First-principles data

(10-1)-oriented monoclinic In₃Se₂S₂ surface (C2/m, monoclinic); r2SCAN meta-GGA; surface formation energy: 0.26 J/m2
Mg2HfZr3N6 (P3m1), (01-13) surface; r2SCAN meta-GGA; surface formation energy: 1.89 J/m2
(011)-oriented orthorhombic AgBa₂F₈ surface (Immm, orthorhombic); r2SCAN meta-GGA (remark: perhaps lowered by a distortion); surface formation energy: 0.32 J/m2
(114)-oriented tetragonal PdMgAs surface (I4/mmm, tetragonal); DFT (PBEsol); surface formation energy: 0.93 J/m2
(001)-oriented tetragonal Hf₃AlS₆ surface (I4₁/amd, tetragonal); r2SCAN+rVV10; surface formation energy: 0.53 J/m2
orthorhombic ZnSnN2 (Pna21), (110) surface; r2SCAN meta-GGA; surface formation energy: 1.56 J/m2
(02-21)-oriented rhombohedral Al₃NiTa₂ surface (R-3m, rhombohedral), no spin; r2SCAN meta-GGA; surface formation energy: 2.36 J/m2
Sc3Os3Ge2B (P-62m), (10-11) surface; r2SCAN meta-GGA; surface formation energy: 2.17 J/m2
(0001)-oriented trigonal GaLiGe₂Si₅As₂ surface (P3m1, trigonal); r2SCAN+rVV10; surface formation energy: 0.29 J/m2
(1-10)-oriented triclinic Ag₂NOF₇ surface (P1, triclinic); r2SCAN+rVV10 (remark: may be polar); surface formation energy: 0.31 J/m2
(011)-oriented orthorhombic Ga₁₂Zn₅O₂N₁₄ surface (Pnnm, orthorhombic); r2SCAN meta-GGA; surface formation energy: 1.51 J/m2
(310)-oriented orthorhombic Au₆Sc₂Y surface (Immm, orthorhombic); r2SCAN meta-GGA; surface formation energy: 1.10 J/m2
(001)-oriented triclinic Bi₆PbO₁₂ surface (P-1, triclinic); r2SCAN meta-GGA; surface formation energy: 0.27 J/m2
Li2In4AlAs3Se4 (C2), (010) surface; r2SCAN+rVV10; surface formation energy: 0.49 J/m2
(100)-oriented orthorhombic AuScLi surface (Cmcm, orthorhombic); r2SCAN+rVV10; surface formation energy: 1.29 J/m2
(011)-oriented monoclinic Fe₂Ca₁₁N₁₀ surface (Cm, monoclinic); r2SCAN meta-GGA (remark: may be polar); surface formation energy: 0.87 J/m2
(21-31)-oriented trigonal PbGe₂O₆ surface (P321, trigonal); r2SCAN meta-GGA (remark: may be polar); surface formation energy: 1.34 J/m2
(110)-oriented tetragonal SnTiO₃ surface (I4/m, tetragonal); r2SCAN meta-GGA; surface formation energy: 0.21 J/m2
(211)-oriented tetragonal BiRa₂O₄ surface (I4/mmm, tetragonal); r2SCAN meta-GGA; surface formation energy: 0.56 J/m2
(101)-oriented tetragonal Be₂Ni₂P surface (I4mm, tetragonal), no spin; r2SCAN meta-GGA; surface formation energy: 1.20 J/m2
(111)-oriented cubic In₂Ir₄Nb₃Sb₃ surface (P-43m, cubic); r2SCAN+rVV10; surface formation energy: 1.84 J/m2
IrSiS (P21/c), (100) surface; r2SCAN meta-GGA; surface formation energy: 0.81 J/m2
Ba3Al6Ge2O16 (C2), (010) surface; r2SCAN meta-GGA (remark: may be polar); surface formation energy: 1.29 J/m2
(110)-oriented orthorhombic VCaO₃ surface; r2SCAN meta-GGA (remark: perhaps lowered by a distortion); surface formation energy: 1.05 J/m2
In5SnO8 (F-43m), (211) surface; r2SCAN+rVV10 (remark: perhaps lowered by a distortion); surface formation energy: 0.72 J/m2
(101)-oriented orthorhombic sodium zinc antimonide surface (Pnma, orthorhombic); r2SCAN meta-GGA; surface formation energy: 0.42 J/m2
(21-30)-oriented hexagonal potassium magnesium phosphate surface (P6₃, hexagonal); DFT (PBEsol) (remark: perhaps lowered by a distortion); surface formation energy: 0.78 J/m2
(011)-oriented orthorhombic MgCs₂GeTe₄ surface (Fddd, orthorhombic); r2SCAN+rVV10; surface formation energy: 0.19 J/m2
(100)-oriented triclinic W₄Ga₃CoY₄O₂₄ surface (P1, triclinic), no spin; r2SCAN+rVV10; surface formation energy: 1.38 J/m2
La7Ti8O24 (R32), (10-11) surface; r2SCAN meta-GGA; surface formation energy: 1.16 J/m2
Gd2Te2O7 (Fd-3m), (110) surface; r2SCAN meta-GGA (remark: perhaps lowered by a distortion); surface formation energy: 0.12 J/m2
AgGa3 (Pm-3m), (210) surface; r2SCAN meta-GGA; surface formation energy: 0.39 J/m2